compound; method; remark; interfacial energy of the grain boundary [J m⁻²]
Σ27 (552)[1-10] symmetric tilt grain boundary in fcc Al; RPBE; the same calculation in r2SCAN missed its lab check; 0.482
(41-51) twin boundary in WC-type TaN; RPBE; "not checked against measurements; a lower structure may exist"; 2.690